Computed values

HSE06@PBE run on BC2N in Pmm2 finished: calculated VBM–CBM gap = 2.83 eV; vs experiment: BC2N (phase not stated): band gap = 2.1 eV (indirect, high-resolution EELS)